Calculated properties

formula & space group & system & theory & remark & result & experiment \\
\hline
tetragonal ZnCu2 & I4/mmm, tetragonal & lattice parameters set to MgCu2 values & vdW-DF-C09 & doubtful & average Fermi velocity 11.36 10⁵ m/s & - \\
tetragonal Pb2Al & I4/mmm, tetragonal & - & GGA-PBEsol & doubtful & average Fermi velocity 9.019 10⁵ m/s & - \\
trigonal Ag2AuSn & P3m1, trigonal & - & DFT-LDA & - & average Fermi velocity 10.01 10⁵ m/s & - \\
cubic LaIn3 & Pm-3m, cubic & - & WC & doubtful & average Fermi velocity 5.823 10⁵ m/s & - \\
cubic LaBi3 & Pm-3m, cubic & - & GGA-PBE & doubtful & average Fermi velocity 7.847 10⁵ m/s & - \\
cubic tungsten carbide & - & - & GGA-PBE & doubtful & average Fermi velocity 7.345 10⁵ m/s; E_VRH 435.2 GPa; elastic stiffness constant C11 738.6 GPa & WC (P-6m2): Young's modulus = 717 GPa (fibre or wire, tensile) \\
1T-vanadium disulfide & - & lattice parameters set to CrS2 values & DFT-LDA & - & average Fermi velocity 2.164 10⁵ m/s; largest on-site spin moment 0.705 μ_B & - \\
B2 PdCu & Pm-3m, cubic & - & AM05 & - & average Fermi velocity 3.790 10⁵ m/s; VRH shear modulus G 53.40 GPa; E_VRH 146.0 GPa; elastic stiffness constant C11 205.6 GPa; elastic stiffness constant C12 170.9 GPa; elastic stiffness constant C44 108.2 GPa & - \\
tetragonal TlInBi2 & P4/mmm, tetragonal & - & DFT-LDA & doubtful & average Fermi velocity 6.110 10⁵ m/s & - \\
cubic YCd & Pm-3m, cubic & - & GGA-PBEsol & - & average Fermi velocity 3.066 10⁵ m/s & - \\
HfTiN2 & P-6m2 & - & GGA-PBEsol & doubtful & average Fermi velocity 4.252 10⁵ m/s & - \\
rhombohedral CdMnO2 & R-3m, rhombohedral & -1.2% biaxial strain parallel to (0001) & GGA-PBEsol & - & average Fermi velocity 2.363 10⁵ m/s; largest on-site spin moment 4.326 μ_B & - \\
hexagonal ZrN (zirconium nitride) & P6_3/mmc, hexagonal & - & DFT-LDA & doubtful & average Fermi velocity 4.791 10⁵ m/s & - \\
trigonal InGaNSb & P3m1, trigonal & -1% biaxial strain parallel to (0001) & DFT-LDA & doubtful & average Fermi velocity 4.410 10⁵ m/s; strain energy 2.028 meV per atom & - \\
cubic NiAg3 & Pm-3m, cubic & - & AM05 & - & average Fermi velocity 5.040 10⁵ m/s & - \\
tetragonal Al2Cu & P4/mmm, tetragonal & - & SCAN & doubtful & average Fermi velocity 10.77 10⁵ m/s & - \\